Simulation summary

Cu2O(100) with bridging OH at an areal density of 5.6/nm², standing in for copper's native oxide, reaction C4H12NOSi* + H* → C4H13NOSi at a full inhibitor layer of bis(dimethylamino)dimethylsilane (bound by SiMe2(NMe2)2 + H* → SiC4H12N* + C2H7N; 1.4 per nm²), 1.43 nm² cell by transition-state theory on rev-vdW-DF2//r2SCAN+rVV10 (remark: r2SCAN+rVV10 missed its lab check on layers' densities and losses; a higher saddle may lie on the way; its electronic state is in doubt; the saddle may be that of another motion) -> log10(r_net / s⁻¹) per site at 150 °C, competing reactions neglected -17.7, log10(r_net / s⁻¹) per site at 250 °C, competing reactions neglected -10.6, log10(r_net / s⁻¹) per site at 350 °C, competing reactions neglected -5.8, log10(r_net / s⁻¹) per site at 450 °C, competing reactions neglected -2.4
clean W(110), reaction Si(nPr)(OMe)3 → C6H15O3Si* + H* (by C-H scission; Si(nPr)(OMe)3 = trimethoxy(propyl)silane), 1.13 nm² cell, gas at 10 Pa by transition-state theory on rev-vdW-DF2//r2SCAN+rVV10 (remark: this method missed its lab check on sticking probabilities; other bonds change too; the adsorbed molecule has a nearly broken bond; with estimated vibrations) -> log10(r_net / s⁻¹) per site at 150 °C, competing reactions neglected 4.3, log10(r_net / s⁻¹) per site at 250 °C, competing reactions neglected 4.3, log10(r_net / s⁻¹) per site at 350 °C, competing reactions neglected 4.2, log10(r_net / s⁻¹) per site at 450 °C, competing reactions neglected 4.2
bare TiN(100), reaction Mo(PhEt)2 → Mo(PhEt)* + PhEt* (Mo(PhEt)2 = bis(ethylbenzene)molybdenum) at a full inhibitor layer of butanethiol (bound by BuSH → C4H9S* + ½ H2; 5.6 per nm²), 1.78 nm² cell, gas at 10 Pa by transition-state theory on rev-vdW-DF2//r2SCAN+rVV10 (remark: not checked against measurements; a structure isn't fully relaxed; from a constrained structure, not a true saddle; its electronic state is in doubt; the final products' energy is unknown; the inhibitors move aside, over an unknown barrier; the reference layer relaxed to a lower form; with estimated vibrations) -> log10(r_net / s⁻¹) per site at 150 °C, competing reactions neglected -115.3, log10(r_net / s⁻¹) per site at 250 °C, competing reactions neglected -93.6, log10(r_net / s⁻¹) per site at 350 °C, competing reactions neglected -78.8
amorphous SiO2 film surface with an areal OH density of 4.1/nm², reaction O-[C4H12NSi]* + Hf(NMe2)4 → O-Hf(NMe2)3* + [C4H12NSi]NMe2 (Hf(NMe2)4 = tetrakis(dimethylamido)hafnium) at a full inhibitor layer of bis(dimethylamino)dimethylsilane (bound by SiMe2(NMe2)2 + H* → SiC4H12N* + C2H7N; 2.1 per nm²), less one molecule per cell,, 1.45 nm² cell, gas at 10 Pa by transition-state theory on r2SCAN+rVV10 (remark: not checked against measurements; one patch of a glass that a learned potential made; the reference layer relaxed to a lower form; the slab has a lower form; with estimated vibrations) -> log10(r_net / s⁻¹) per site at 150 °C, competing reactions neglected -15.0, log10(r_net / s⁻¹) per site at 250 °C, competing reactions neglected -13.2, log10(r_net / s⁻¹) per site at 350 °C, competing reactions neglected -11.9
amorphous Ta2O5 with 4.7 OH per nm², reaction [C5H7O2]* + MoCl5 → Cl* + [C5H7O2]MoCl4* at a full inhibitor layer of acetylacetone (enol) (bound by Hacac + OH* → C5H7O2* + H2O; 3.1 per nm²), 1.27 nm² cell, gas at 10 Pa by transition-state theory on HSE06-D3(BJ)//r2SCAN+rVV10 (remark: not checked against measurements; a higher saddle may lie on the way; an unconfirmed saddle; in the adsorbed product the ligand only bridges to the surface; one patch of a glass that a learned potential made; the product can fall back, so it assumes a further step that takes 1 s; the slab has a lower form; with estimated vibrations) -> log10(r_net / s⁻¹) per site at 250 °C, competing reactions neglected -8.0, log10(r_net / s⁻¹) per site at 400 °C, competing reactions neglected -9.1, log10(r_net / s⁻¹) per site at 550 °C, competing reactions neglected -9.8
clean Cu(111), reaction HfCp(NMe2)3 → Hf(C5H5)(NMe2)2* + NMe2* (HfCp(NMe2)3 = (cyclopentadienyl)tris(dimethylamido)hafnium) at a full inhibitor layer of CF3COOH (bound by CF3COOH → C2O2F3* + ½ H2; 6.1 per nm²), 1.48 nm² cell, gas at 10 Pa by transition-state theory on r2SCAN+rVV10 (remark: not checked against measurements; a lower path may exist; from a constrained structure, not a true saddle; the adsorbed precursor is ionized, so this holds only at about one per cell; the final products' energy is unknown; the inhibitors move aside, over an unknown barrier; with estimated vibrations) -> log10(r_net / s⁻¹) per site at 150 °C, competing reactions neglected -62.1, log10(r_net / s⁻¹) per site at 250 °C, competing reactions neglected -51.3, log10(r_net / s⁻¹) per site at 350 °C, competing reactions neglected -43.9
clean Mo(110), reaction Mo(CO)6 → Mo(CO)5* + CO* at a full inhibitor layer of (dimethylamino)trimethylsilane (bound by SiMe3(NMe2) → SiC5H14N* + ½ H2; 2.0 per nm²), 1.54 nm² cell, gas at 10 Pa by transition-state theory on optB88-vdW//r2SCAN+rVV10 (remark: not checked against measurements; from a constrained structure, not a true saddle; its electronic state is in doubt; the inhibitors move aside, over an unknown barrier; the rate leaves out the wait in a deeper state, so may be far too fast; the top may be a constrained point on the way into the layer; with estimated vibrations) -> log10(r_net / s⁻¹) per site at 150 °C, competing reactions neglected -6.4, log10(r_net / s⁻¹) per site at 250 °C, competing reactions neglected -5.5, log10(r_net / s⁻¹) per site at 350 °C, competing reactions neglected -4.9
wurtzite CoO(0001) with 5.7 bridging OH per nm² (a model of native cobalt oxide), reaction [C2H3O2]* + Ru(EtCp)2 → EtCp* + [C2H3O2]Ru(EtCp)* (Ru(EtCp)2 = bis(ethylcyclopentadienyl)ruthenium) at a full inhibitor layer of acetic acid (bound by AcOH + OH* → C2H3O2* + H2O; 5.7 per nm²), 1.40 nm² cell, gas at 10 Pa by transition-state theory on HSE06-D3(BJ)//r2SCAN+rVV10 (remark: not checked against measurements; from a constrained structure, not a true saddle; the final products' energy is unknown; with estimated vibrations) -> log10(r_net / s⁻¹) per site at 150 °C, competing reactions neglected -55.1, log10(r_net / s⁻¹) per site at 250 °C, competing reactions neglected -44.8, log10(r_net / s⁻¹) per site at 350 °C, competing reactions neglected -37.8
amorphous HfO2 with 6.7 OH per nm², reaction O-[C3H7Cl2Si]* + Hf(NMe2)4 → O-Hf(NMe2)3* + [C3H7Cl2Si]NMe2* (Hf(NMe2)4 = tetrakis(dimethylamido)hafnium) at a full inhibitor layer of trichloro(propyl)silane (bound by Si(nPr)Cl3 + H* → SiC3H7Cl2* + HCl; 2.5 per nm²), less one molecule per cell,, 1.19 nm² cell, gas at 10 Pa by transition-state theory on ωB97M-V//r2SCAN+rVV10 (remark: not checked against measurements; a by-product's leaving isn't counted; a higher saddle may lie on the way; an unconfirmed saddle; one patch of a glass that a learned potential made; the product can fall back, so it assumes a further step that takes 1 s; with estimated vibrations) -> log10(r_net / s⁻¹) per site at 150 °C, competing reactions neglected -9.5, log10(r_net / s⁻¹) per site at 250 °C, competing reactions neglected -11.7, log10(r_net / s⁻¹) per site at 350 °C, competing reactions neglected -13.1
amorphous Al2O3 film surface with an areal OH density of 7.2/nm², reaction O-H* + AlMe3 → O-AlMe2* + CH4 (AlMe3 = trimethylaluminium) at a full inhibitor layer of bis(dimethylamino)dimethylsilane (bound by SiMe2(NMe2)2 + H* → SiC4H12N* + C2H7N; 1.8 per nm²), less one molecule per cell,, 1.11 nm² cell, gas at 10 Pa by transition-state theory on rev-vdW-DF2//r2SCAN+rVV10 (remark: not checked against measurements; one patch of a glass that a learned potential made; the slab has a lower form; with estimated vibrations) -> log10(r_net / s⁻¹) per site at 150 °C, competing reactions neglected 4.1, log10(r_net / s⁻¹) per site at 250 °C, competing reactions neglected 4.4, log10(r_net / s⁻¹) per site at 350 °C, competing reactions neglected 4.1
clean Co(0001), reaction [C4H7O]* + HfCl4 → Cl* + [C4H7O]HfCl3* at a full inhibitor layer of butanal (bound by butanal → C4H7O* + ½ H2; 6.1 per nm²), less one molecule per cell,, 1.47 nm² cell, gas at 10 Pa by transition-state theory on r2SCAN+rVV10 (remark: not checked against measurements; from a constrained structure, not a true saddle; the product can fall back, so it assumes a further step that takes 1 s; the reference layer relaxed to a lower form; the top may be a constrained point on the way into the layer; with estimated vibrations) -> log10(r_net / s⁻¹) per site at 150 °C, competing reactions neglected -3.9, log10(r_net / s⁻¹) per site at 250 °C, competing reactions neglected -3.3, log10(r_net / s⁻¹) per site at 350 °C, competing reactions neglected -4.4
clean CoSi2(111) terminated by a Si-Co-Si trilayer, reaction H2 → H* + H*, 1.10 nm² cell, gas at 10 Pa by transition-state theory on r2SCAN+rVV10 (remark: this method missed its lab check on barriers; assumes that the H is carried off) -> log10(r_net / s⁻¹) per site at 150 °C, competing reactions neglected 0.8, log10(r_net / s⁻¹) per site at 250 °C, competing reactions neglected 1.6, log10(r_net / s⁻¹) per site at 350 °C, competing reactions neglected 2.2, log10(r_net / s⁻¹) per site at 450 °C, competing reactions neglected 2.6
bare Pt(111), reaction Hf(NMe2)4 → Hf(NMe2)3* + NMe2* (Hf(NMe2)4 = tetrakis(dimethylamido)hafnium) at a full inhibitor layer of acetylacetone (enol) (bound by Hacac → C5H7O2* + ½ H2; 2.4 per nm²), 1.67 nm² cell, gas at 10 Pa by transition-state theory on rev-vdW-DF2//r2SCAN+rVV10 (remark: not checked against measurements; from a constrained structure, not a true saddle; other bonds change too; the inhibitors move aside, over an unknown barrier; the product can fall back, so it assumes a further step that takes 1 s; with estimated vibrations) -> log10(r_net / s⁻¹) per site at 150 °C, competing reactions neglected -18.3, log10(r_net / s⁻¹) per site at 250 °C, competing reactions neglected -18.0, log10(r_net / s⁻¹) per site at 350 °C, competing reactions neglected -18.1
clean Ru(0001), reaction [C6H5N]H* + RuCp2 → [C6H5N]Ru(C5H5)* + CpH (RuCp2 = bis(cyclopentadienyl)ruthenium) at a full inhibitor layer of aniline (bound by aniline → C6H6N* + ½ H2; 1.9 per nm²), 1.57 nm² cell, gas at 10 Pa by transition-state theory on optB88-vdW//r2SCAN+rVV10 (remark: not checked against measurements; with estimated vibrations) -> log10(r_net / s⁻¹) per site at 150 °C, competing reactions neglected -17.1, log10(r_net / s⁻¹) per site at 250 °C, competing reactions neglected -13.9, log10(r_net / s⁻¹) per site at 350 °C, competing reactions neglected -11.7
hydroxylated monoclinic ZrO2(-111), with 4.5 bridging OH per nm², reaction Hf(OtBu)4 → Hf(OtBu)3* + OtBu* (Hf(OtBu)4 = tetrakis(tert-butoxo)hafnium), 1.33 nm² cell, gas at 10 Pa by transition-state theory on HSE06-D3(BJ)//r2SCAN+rVV10 (remark: r2SCAN+rVV10 missed its lab check on sticking probabilities; a lower path may exist; crowded by its periodic images; includes a rearrangement of the surface; the product can fall back, so it assumes a further step that takes 1 s; the saddle may be that of another motion; with estimated vibrations) -> log10(r_net / s⁻¹) per site at 150 °C, competing reactions neglected -7.6, log10(r_net / s⁻¹) per site at 250 °C, competing reactions neglected -6.0, log10(r_net / s⁻¹) per site at 350 °C, competing reactions neglected -5.0, log10(r_net / s⁻¹) per site at 450 °C, competing reactions neglected -5.4
amorphous InGaZnO4 with 6.9 OH per nm², reaction [C6H6N]* + MoO2Cl2 → Cl* + [C6H6N]MoO2Cl at a full inhibitor layer of aniline (bound by aniline + OH* → C6H6N* + H2O; 4.3 per nm²), less one molecule per cell,, 1.16 nm² cell, gas at 10 Pa by transition-state theory on HSE06-D3(BJ)//r2SCAN+rVV10 (remark: not checked against measurements; an unconfirmed saddle; in the adsorbed product the ligand only bridges to the surface; one patch of a glass that a learned potential made; the slab has a lower form; with estimated vibrations) -> log10(r_net / s⁻¹) per site at 250 °C, competing reactions neglected -3.0, log10(r_net / s⁻¹) per site at 400 °C, competing reactions neglected -1.2, log10(r_net / s⁻¹) per site at 550 °C, competing reactions neglected -0.1
amorphous Si3N4 with 4.3 NH2 and 4.3 NH per 100 Å² of surface, reaction C7H5O2* + H* → PhCOOH at a full inhibitor layer of benzoic acid (bound by PhCOOH + NH2* → C7H5O2* + NH3; 4.3 per nm²), 1.16 nm² cell by transition-state theory on optB88-vdW//r2SCAN+rVV10 (remark: r2SCAN+rVV10 missed its lab check on layers' densities and losses; its edge-sharing tetrahedra may be unusually reactive; one patch of a glass that a learned potential made; other bonds change too; the loss may only thin the layer; the saddle may be that of another motion; the slab has a lower form) -> log10(r_net / s⁻¹) per site at 150 °C, competing reactions neglected -22.5, log10(r_net / s⁻¹) per site at 250 °C, competing reactions neglected -14.5, log10(r_net / s⁻¹) per site at 350 °C, competing reactions neglected -9.1, log10(r_net / s⁻¹) per site at 450 °C, competing reactions neglected -5.3
amorphous MoO3 with 4.1 OH/nm² (model of the native oxide on Mo), reaction [C6H6N]* + HfCl4 → Cl* + [C6H6N]HfCl3 at a full inhibitor layer of aniline (bound by aniline + OH* → C6H6N* + H2O; 2.7 per nm²), less one molecule per cell,, 1.46 nm² cell, gas at 10 Pa by transition-state theory on r2SCAN+rVV10 (remark: not checked against measurements; a structure isn't fully relaxed; no saddle was found; one patch of a glass that a learned potential made; the products lie above the transition state; with estimated vibrations) -> log10(r_net / s⁻¹) per site at 150 °C, competing reactions neglected -9.4, log10(r_net / s⁻¹) per site at 250 °C, competing reactions neglected -4.5, log10(r_net / s⁻¹) per site at 350 °C, competing reactions neglected -2.8
amorphous TiO2 film surface with an areal OH density of 4.1/nm², reaction O-H* + Ru(EtCp)2 → O-Ru(EtCp)* + EtCpH (Ru(EtCp)2 = bis(ethylcyclopentadienyl)ruthenium) at a full inhibitor layer of butylphosphonic acid (bound by BuPO3H2 + OH* → PC4H10O3* + H2O; 3.4 per nm²), 1.46 nm² cell, gas at 10 Pa by transition-state theory on r2SCAN+rVV10 (remark: not checked against measurements; from a constrained structure, not a true saddle; its electronic state is in doubt; one patch of a glass that a learned potential made; the final products' energy is unknown; with estimated vibrations) -> log10(r_net / s⁻¹) per site at 150 °C, competing reactions neglected -95.8, log10(r_net / s⁻¹) per site at 250 °C, competing reactions neglected -77.8, log10(r_net / s⁻¹) per site at 350 °C, competing reactions neglected -65.6